Task: estimate the DFT (r2SCAN) result for the rubidium platinum boride RbPt3B (P6/mmm).
Answer: heat of formation -0.22 eV atom⁻¹